{"formula": "InGaZnO4 (R3m) with Ti on 25% of the In sites (3.1×10²¹ cm⁻³)", "case": "crystal with Ga and Zn in separate layers, periodic array of neutral dopants, at the undoped r2SCAN lattice, no spin-orbit coupling", "xc": "HSE06 on r2SCAN geometries", "remark": "not checked against measurements", "mean energy of the majority-spin Ti d level in the conduction band (above the valence band edge) [eV]": 5.79, "bottom of the majority-spin Ti d level in the conduction band (above the valence band edge) [eV]": 5.59, "top of the majority-spin Ti d level in the conduction band (above the valence band edge) [eV]": 5.93, "filling of the majority-spin Ti d level in the conduction band [%]": 0.0, "share on Ti of the majority-spin Ti d level in the conduction band [%]": 78}
{"formula": "β-Ga₂O₃ (space group C2/m) doped with 1.6×10²¹ cm⁻³ Ti (4.17% substitution on the Ga sublattice)", "case": "periodic array of neutral dopants, site beside 6 O, at the undoped r2SCAN lattice, site symmetry m, no spin-orbit coupling", "xc": "HSE06 on r2SCAN geometries", "remark": "not checked against measurements", "mean energy of the majority-spin Ti d level in the conduction band (above the valence band edge) [eV]": 6.36, "bottom of the majority-spin Ti d level in the conduction band (above the valence band edge) [eV]": 6.15, "top of the majority-spin Ti d level in the conduction band (above the valence band edge) [eV]": 6.67, "filling of the majority-spin Ti d level in the conduction band [%]": 0.0, "share on Ti of the majority-spin Ti d level in the conduction band [%]": 73}